formula, space group, method, result
LiIrSn4, #140, r2SCAN+rVV10, "signed spin polarisation of the current (majority +, minority −) 0.00 %; root-mean-square Fermi speed ⟨v_F²⟩^(1/2) 4.69 10⁵ m/s; ħω_p (minimum over directions) 1.86 eV; resistivity–mean free path product 41.2 10⁻¹⁶ Ω m²; product of bulk resistivity and mean free path along the most favourable axis 22.6 10⁻¹⁶ Ω m²; (ρλ)_max (worst axis) 70.2 10⁻¹⁶ Ω m²"
SrNiH3, Pm-3m, r²SCAN, "signed spin polarisation of the current (majority +, minority −) 0.00 %; ħω_p (minimum over directions) 4.92 eV; largest principal value of the plasma frequency tensor 4.92 eV; resistivity–mean free path product 14.3 10⁻¹⁶ Ω m²; product of bulk resistivity and mean free path along the most favourable axis 14.3 10⁻¹⁶ Ω m²; (ρλ)_max (worst axis) 14.3 10⁻¹⁶ Ω m²"
Ag3Au3In, Ama2, r²SCAN, "signed spin polarisation of the current (majority +, minority −) 0.00 %; ħω_p (minimum over directions) 5.19 eV; largest principal value of the plasma frequency tensor 7.99 eV; resistivity–mean free path product 12.7 10⁻¹⁶ Ω m²; product of bulk resistivity and mean free path along the most favourable axis 9.4 10⁻¹⁶ Ω m²; (ρλ)_max (worst axis) 20.1 10⁻¹⁶ Ω m²"
Ta2OF4, #229, r²SCAN, "signed spin polarisation of the current (majority +, minority −) -79 %; ħω_p (minimum over directions) 1.98 eV; largest principal value of the plasma frequency tensor 1.98 eV; resistivity–mean free path product 33.3 10⁻¹⁶ Ω m²; product of bulk resistivity and mean free path along the most favourable axis 33.3 10⁻¹⁶ Ω m²; (ρλ)_max (worst axis) 33.3 10⁻¹⁶ Ω m²"
Sc3HfN4, #12, r²SCAN, "signed spin polarisation of the current (majority +, minority −) 0.00 %; ħω_p (minimum over directions) 4.42 eV; largest principal value of the plasma frequency tensor 4.98 eV; resistivity–mean free path product 17.7 10⁻¹⁶ Ω m²; product of bulk resistivity and mean free path along the most favourable axis 16.3 10⁻¹⁶ Ω m²; (ρλ)_max (worst axis) 20.8 10⁻¹⁶ Ω m²"
MgTaN2, #194, r²SCAN, "signed spin polarisation of the current (majority +, minority −) 4 %; ħω_p (minimum over directions) 2.27 eV; largest principal value of the plasma frequency tensor 2.83 eV; resistivity–mean free path product 27.5 10⁻¹⁶ Ω m²; product of bulk resistivity and mean free path along the most favourable axis 27.0 10⁻¹⁶ Ω m²; (ρλ)_max (worst axis) 27.8 10⁻¹⁶ Ω m²"
L12 Pd3Sn, Pm-3m, r²SCAN, "signed spin polarisation of the current (majority +, minority −) 0.00 %; ħω_p (minimum over directions) 2.21 eV; largest principal value of the plasma frequency tensor 2.21 eV; resistivity–mean free path product 45.9 10⁻¹⁶ Ω m²; product of bulk resistivity and mean free path along the most favourable axis 45.9 10⁻¹⁶ Ω m²; (ρλ)_max (worst axis) 45.9 10⁻¹⁶ Ω m²"
Nb5Si3, #140, r²SCAN, "signed spin polarisation of the current (majority +, minority −) 0.00 %; ħω_p (minimum over directions) 3.63 eV; largest principal value of the plasma frequency tensor 3.74 eV; resistivity–mean free path product 18.1 10⁻¹⁶ Ω m²; product of bulk resistivity and mean free path along the most favourable axis 17.2 10⁻¹⁶ Ω m²; (ρλ)_max (worst axis) 18.6 10⁻¹⁶ Ω m²"
Nd2Co3Al9, #63, r²SCAN, "signed spin polarisation of the current (majority +, minority −) 0.00 %; ħω_p (minimum over directions) 1.89 eV; largest principal value of the plasma frequency tensor 3.07 eV; resistivity–mean free path product 24.0 10⁻¹⁶ Ω m²; product of bulk resistivity and mean free path along the most favourable axis 17.6 10⁻¹⁶ Ω m²; (ρλ)_max (worst axis) 44.7 10⁻¹⁶ Ω m²"
niccolite (NiAs), -, r²SCAN, "signed spin polarisation of the current (majority +, minority −) 0.00 %; ħω_p (minimum over directions) 6.54 eV; largest principal value of the plasma frequency tensor 6.99 eV; resistivity–mean free path product 8.5 10⁻¹⁶ Ω m²; product of bulk resistivity and mean free path along the most favourable axis 7.8 10⁻¹⁶ Ω m²; (ρλ)_max (worst axis) 8.9 10⁻¹⁶ Ω m²"
Pb5Bi3, #65, r2SCAN+rVV10, "signed spin polarisation of the current (majority +, minority −) 0.00 %; root-mean-square Fermi speed ⟨v_F²⟩^(1/2) 10.36 10⁵ m/s; ħω_p (minimum over directions) 6.57 eV; resistivity–mean free path product 11.5 10⁻¹⁶ Ω m²; product of bulk resistivity and mean free path along the most favourable axis 10.8 10⁻¹⁶ Ω m²; (ρλ)_max (worst axis) 12.1 10⁻¹⁶ Ω m²"
PaTcGe, #129, r²SCAN, "signed spin polarisation of the current (majority +, minority −) 0.00 %; ħω_p (minimum over directions) 2.80 eV; largest principal value of the plasma frequency tensor 2.88 eV; resistivity–mean free path product 17.5 10⁻¹⁶ Ω m²; product of bulk resistivity and mean free path along the most favourable axis 17.1 10⁻¹⁶ Ω m²; (ρλ)_max (worst axis) 18.3 10⁻¹⁶ Ω m²"
KSr3Ti2Ta2O12, #115, r²SCAN, "signed spin polarisation of the current (majority +, minority −) 0.00 %; ħω_p (minimum over directions) 2.57 eV; largest principal value of the plasma frequency tensor 2.61 eV; resistivity–mean free path product 29.8 10⁻¹⁶ Ω m²; product of bulk resistivity and mean free path along the most favourable axis 29.8 10⁻¹⁶ Ω m²; (ρλ)_max (worst axis) 29.8 10⁻¹⁶ Ω m²"
Sc3SeS3, Cm, r²SCAN, "signed spin polarisation of the current (majority +, minority −) 0.00 %; ħω_p (minimum over directions) 0.89 eV; largest principal value of the plasma frequency tensor 2.82 eV; resistivity–mean free path product 36.5 10⁻¹⁶ Ω m²; product of bulk resistivity and mean free path along the most favourable axis 20.1 10⁻¹⁶ Ω m²; (ρλ)_max (worst axis) 169.3 10⁻¹⁶ Ω m²"
ordered Hg0.2Cd0.4Zn0.4, #166, r2SCAN+rVV10, "signed spin polarisation of the current (majority +, minority −) 0.00 %; root-mean-square Fermi speed ⟨v_F²⟩^(1/2) 13.05 10⁵ m/s; ħω_p (minimum over directions) 8.44 eV; resistivity–mean free path product 9.6 10⁻¹⁶ Ω m²; product of bulk resistivity and mean free path along the most favourable axis 9.5 10⁻¹⁶ Ω m²; (ρλ)_max (worst axis) 9.9 10⁻¹⁶ Ω m²"